Crystal; Symmetry; Method; Result
Ga2CrSbO8; Cmmm; r2SCAN+U; "occupation n_5s per Sb atom 0.7; centroid of the occupied Sb 5s PDOS (E_VBM = 0) -8.36 eV; occupation n_5p per Sb atom 1.0; centroid of the occupied Sb 5p PDOS (E_VBM = 0) -5.08 eV; occupation n_2p per O atom 4.9; centroid of the occupied O 2p PDOS (E_VBM = 0) -2.96 eV"
Zr4MnRu3; P4/mmm; DFT (r2SCAN); "occupation n_4d per Zr atom 3.0; centre of gravity of the occupied Zr 4d states with respect to the Fermi energy -2.58 eV; occupation n_3d per Mn atom 5.7; centre of gravity of the occupied Mn 3d states with respect to the Fermi energy -2.43 eV; occupation n_4d per Ru atom 7.4; centre of gravity of the occupied Ru 4d states with respect to the Fermi energy -2.69 eV"
monoclinic EuHfO₃Cl; C2/m, No. 12; DFT (r2SCAN); "occupation n_5d per Eu atom 1.2; centroid of the occupied Eu 5d PDOS (E_VBM = 0) -2.42 eV; occupation n_4f per Eu atom 6.2; centroid of the occupied Eu 4f PDOS (E_VBM = 0) -0.92 eV; occupation n_5d per Hf atom 1.7; centroid of the occupied Hf 5d PDOS (E_VBM = 0) -3.14 eV"
tetragonal Ta₂Fe; I4/mmm, No. 139; DFT (r2SCAN); "occupation n_5d per Ta atom 4.0; centre of gravity of the occupied Ta 5d states with respect to the Fermi energy -2.53 eV; occupation n_3d per Fe atom 6.8; centre of gravity of the occupied Fe 3d states with respect to the Fermi energy -2.27 eV"